First-principles data

formula  space group  system  functional  remark  result
4H-SiC  P63mc  F on C's site next to P on C's site, 4H polytype, charge +1, C1 symmetry  RPBE at r²SCAN's lattice  -  F–Si bond length at the defect 1.695 Å
(2×1)-reconstructed Si(100) surface with each dimer atom capped by one F  -  surface F atom (bonded to Si; level with the adsorbate-free surface's top heavy atom) beside reacted GaMe3 (split into C2H6Ga (on Si) and CH3 (on Si)), surface concentration Γ = 0.85 nm⁻²  r²SCAN+rVV10  other products may be lower  F-Si bond distance 1.63 Å
(101)-oriented α-cristobalite SiO₂ with surface concentrations of 2.4 × 10¹⁴ OSi(CH3)3/cm² and 2.4 × 10¹⁴ OH/cm²  -  F atom (bonded to Si of the surface) of reacted XeF2 (split into Xe (with no bond to the surface), F (on Si) and CH3F (with CH3 from the slab, with no bond to the surface)), surface concentration Γ = 0.61 nm⁻²  r²SCAN+rVV10  one of several forms of this termination; other products may be lower  adsorbate–surface F–Si bond length 1.60 Å; z − z(top heavy atom of the adsorbate-free surface) -0.2 Å